DFT results

We ran LDA on Ge3Si3N8 in No. 44 (under biaxial strain of +3% in the (001) plane) and found that its cell parameter a is 5.761 Å, its unit cell dimension b is 5.787 Å, its unit-cell parameter c is 7.752 Å, its ρ_calc is 5.322 g/cm3, its mean nearest-neighbour distance is 1.854 Å and its shortest Ge–X distance (X in the first shell) is 1.863 Å.
We ran PBEsol on Ga3AlAs4 in No. 25 (uniaxially strained by +1% along [100]) and found that its cell parameter a is 4.050 Å, its unit cell dimension b is 8.023 Å, its unit-cell parameter c is 5.629 Å, its ρ_calc is 4.864 g/cm3, its mean nearest-neighbour distance is 2.453 Å and its shortest As–X distance (X in the first shell) is 2.451 Å.
We ran LDA on Li2SnMoO6 in No. 148 (under biaxial strain of -4.5% in the (0001) plane) and found that its cell parameter a is 4.814 Å, its unit-cell parameter c is 14.44 Å, its ρ_calc is 5.581 g/cm3, its mean nearest-neighbour distance is 1.876 Å, its shortest O–X distance (X in the first shell) is 1.855 Å and its longest center-to-vertex distance in the O coordination polyhedron is 2.031 Å.
When Al6P5As in No. 156 (P = 3 GPa) is calculated with PBEsol, the cell parameter a is 3.848 Å, the unit-cell parameter c is 18.84 Å, the ρ_calc is 2.691 g/cm3, the mean nearest-neighbour distance is 2.347 Å, the shortest P–X distance (X in the first shell) is 2.341 Å and the longest center-to-vertex distance in the P coordination polyhedron is 2.351 Å.